First-principles data

1. bare TiN(100) versus amorphous Si3N4 with 4.3 NH2 and 4.3 NH per nm², initial uptake of tricarbonyl(trimethylenemethane)ruthenium after the inhibitor 3-hexyne (100 Pa; a full layer wherever it stays), precursor at 10 Pa: transition-state theory on r²SCAN+rVV10 (no better than guessing on published processes) (remark: this method missed its lab check on sticking probabilities; first steps on ideal surfaces, not a film's selectivity; one patch of a glass that a learned potential made; the limits are for a further step that takes 1 s or no time; the slab has a lower form; this approach missed its lab check on selectivity; uptake on TiN(100) is rough) lower bound of log10 of the TiN(100)-to-Si3N4 uptake-rate ratio at 150 °C -14.4, lower bound of log10 of the TiN(100)-to-Si3N4 uptake-rate ratio at 250 °C -14.1, lower bound of log10 of the TiN(100)-to-Si3N4 uptake-rate ratio at 350 °C -14.0, upper end of the estimated range of log10 of the TiN(100)-to-Si3N4 uptake rate ratio at 150 °C -5.5, upper end of the estimated range of log10 of the TiN(100)-to-Si3N4 uptake rate ratio at 250 °C -3.0, upper end of the estimated range of log10 of the TiN(100)-to-Si3N4 uptake rate ratio at 350 °C -2.9